α-cristobalite SiO2(101) surface with 4.9 single silanol groups per nm², C atom (in C7H9O3Ru; bonded to H, O and 2 C; one of 2 alike) of the adsorbed product of the step O-Ru(EtCp)* + O3 → O-Ru(EtCpO3)* (earlier: Ru(EtCp)(dmpd) binds at O-H and loses dmpd as Hdmpd; dmpd = 2,4-dimethylpentadienyl), at a coverage of 0.61/nm² | r2SCAN ΔSCF on r2SCAN+rVV10 geometries (remark: not checked against measurements; the product may have lower forms) | core-level C 1s binding-energy shift (relative to C bonded to H, 2 C and Ru in gaseous Ru(EtCp)(dmpd), C-C 1.43 Å, C-Ru 2.22 Å): 2.10 eV | initial-state part of the C 1s shift (relative to C bonded to H, 2 C and Ru in gaseous Ru(EtCp)(dmpd), C-C 1.43 Å, C-Ru 2.22 Å): 2.15 eV | final-state (screening) part of the C 1s shift (relative to C bonded to H, 2 C and Ru in gaseous Ru(EtCp)(dmpd), C-C 1.43 Å, C-Ru 2.22 Å): -0.05 eV